First-principles data

α-Al2O3 in R-3c, vanadium (V, which isn't a vacancy) on Al's site, net spin 1 μB at charge +1 and 2 μB at charge 0 by DFT-r2SCAN (remark: from an extrapolated curve; such barriers missed their lab check, and real ones can be far lower) -> classical hole capture barrier at charge 0 from the configuration coordinate diagram 0.35 eV